compound & case & theory & remark & ¹⁷O quadrupole coupling C_Q (eQV_zz/h) [MHz] & quadrupolar asymmetry \\
\hline
amorphous InGaZnO$_4$ (a-InGaZnO$_4$) & O atom (neighbours Ga at 1.84 Å (which has 4 O), Ga at 1.86 Å (5 O), In at 2.16 Å (5 O); 2.59 Å from the defect) at interstitial H (charge -1; as H on metal; nearest metals Zn at 1.7 Å, In at 1.9 Å, Zn at 2.7 Å, In at 2.9 Å and Ga at 3.3 Å) & LAK on r2SCAN geometries & such values missed their lab check; a learned potential made the glass; usually not the lowest form at this charge; includes a lasting rearrangement of the glass & 4.18 & 0.29 \\